Calculated properties

compound	case	functional	remark	fractional surface coverage by the molecules' van der Waals spheres	maximum opening diameter [angstrom]	mean molecular height above the surface, measured to the topmost atom [angstrom]
methylated amorphous SiO2 (a model of SiOCH), with 2.8 Si-CH3 and 1.4 OH per nm²	full inhibitor layer of octylphosphonic acid (bound by OctPO3H2 + OH* → PC8H18O3* + H2O), 1.45 nm² cell, 0.7 molecules per nm²	r²SCAN+rVV10	another form might fill its gaps; one patch of a glass that a learned potential made; the slab may have a lower form	0.41	6.8	3.7
clean (110) facet of Mo	inhibitor layer of HCOOH (bound by HCOOH → CHO2* + ½ H2), A = 1.54 nm², θ = 0.7 molecules nm⁻²	r²SCAN+rVV10	-	0.10	10.7	2.8